First-principles data

C₂₀H₂₈CoN₄O₁₂ (P-1, no. 2) by r2SCAN+rVV10 → mean Bader charge (N) -1.33 e, mean Bader charge (H) 0.38 e, mean Bader charge (Co) 1.45 e, mean Bader charge (C) 0.42 e, mean Bader charge (O) -1.27 e
Ga1 Li1 Mg2 (Fm-3m, no. 225) by r2SCAN → bulk modulus 45 GPa
Mg2 Rh1 Zn1 (Pm, no. 6) by r2SCAN → volume 15.8 Å³/atom
Al4 Au1 Ca2 Pd3 (P-4m2, no. 115) by r2SCAN → absorption of a small sphere in water (400 to 700 nm) 33 μm²/μm³, absorption of a small sphere in water (700 to 1350 nm) 2.9 μm²/μm³